KBiTi2O6 (C2/m) | r2SCAN+D3(BJ) | E_f -2.60 eV per atom
monoclinic Mg3Zn5S8 (magnesium zinc sulfide) (Pm) | r2SCAN meta-GGA | E_f -1.22 eV per atom